Computed values

formula  symmetry  theory  remark  result
ZnNiSc4  F-43m  r2SCAN meta-GGA  -  average atomic basin volume of scandium from Bader analysis 14.5 Å3; average atomic basin volume of nickel from Bader analysis 29.2 Å3; average atomic basin volume of zinc from Bader analysis 27.1 Å3
YNiIr2B2  Cmmm  r2SCAN meta-GGA  -  shear modulus of elasticity 136 GPa; modulus of elasticity in tension 342 GPa; Poisson's ratio (μ) 0.26; crystal density 12.2 g/cc; incompressibility K 237 GPa; Ranganathan–Ostoja-Starzewski anisotropy index 0.15
ScErS3  Pnma  r2SCAN meta-GGA  -  valence-band separation E_v1 − E_v2 0.10 eV
Cr2CuBaO8  P-1  r2SCAN meta-GGA  -  nearest-neighbour Cr–O distance 1.62 Å; nearest-neighbour Cu–O distance 1.94 Å; nearest-neighbour Ba–O distance 2.87 Å
PuNp6O12  P-1  r²SCAN+U  -  unsigned on-site spin magnetic moment (Pu, w/ SOC) 4.15 Bohr magnetons; net spin moment with SOC 25.08 μB per formula unit
Ga2Ni7La3  R-3m  r2SCAN meta-GGA  -  Drude plasma frequency 2.63 eV; root-mean-square Fermi velocity 3.10 ×10⁵ m/s; bulk resistivity × electron mean free path 23.7 ×10⁻¹⁶ Ω m²; smallest principal plasma frequency 2.34 eV; maximum Drude plasma frequency 3.12 eV; ρλ along the most favorable axis 16.3 ×10⁻¹⁶ Ω m²
Al9Fe3Si  P63/mmc  r2SCAN meta-GGA  metallic, and in good metals electrons carry most of the heat  Pugh ratio (K/G) 1.38; compressional wave velocity 7.67 km s⁻¹; transverse wave speed c_T 4.65 km s⁻¹; average speed of sound 5.14 km s⁻¹; Debye temp. 639 K; minimum lattice contribution to the thermal conductivity 1.6 W/m·K
GaRhCrTi  F-43m  r2SCAN meta-GGA  -  mean net atomic charge of Ti from Bader analysis 1.29 e; mean net atomic charge of Cr from Bader analysis 0.34 e; mean net atomic charge of Rh from Bader analysis -1.44 e; mean net atomic charge of Ga from Bader analysis -0.19 e
PtMn3Ti4  Pmmm  r2SCAN meta-GGA  -  Ti 3d projected DOS at the Fermi level (states/eV per Ti atom) 0.26; Mn 3d projected DOS at the Fermi level (states/eV per Mn atom) 0.59; Pt 5d projected DOS at the Fermi level (states/eV per Pt atom) 0.15
FeHf5Sb2  I4/mcm  r2SCAN meta-GGA  -  unsigned on-site spin magnetic moment (Fe, w/ SOC) 2.51 Bohr magnetons; net spin moment with SOC 2.50 μB per formula unit
ZnRbBrCl2  P21/m  r²SCAN+rVV10 shifted to the HSE06 gap  -  refractive index n along [010] at λ = 589 nm 1.68; n at 589 nm along the indicatrix axis 7° from the crystallographic c axis 1.69; RI at 589 nm (almost normal to the bc plane) 1.74
InAgPtZr  F-43m  r2SCAN meta-GGA  -  calculated band gap including spin-orbit coupling 0.00 eV
CuY4Te3  Cmmm  r²SCAN+rVV10  -  bulk resistivity times mean free path along the axis where the product is largest 33.5 ×10⁻¹⁶ Ω m²
Ti2Au  I4/mmm  r2SCAN meta-GGA  -  smallest titanium–titanium separation d_min 2.82 Å; nearest-neighbour Ti–Au distance 2.84 Å
WTaAgO6  R3  r2SCAN meta-GGA  -  ∂E_g/∂p -42.5 meV/GPa; calculated dE_g/d ln V 5.95 eV; calculated direct band gap deformation potential ∂E_g,dir/∂ln V 6.37 eV; incompressibility K 140 GPa
Ho5S7  C2/m  r2SCAN meta-GGA  -  bulk modulus B_0 86 GPa